PbCo7F16 (space group C2) by r2SCAN+U => formation energy per atom -2.32 eV/atom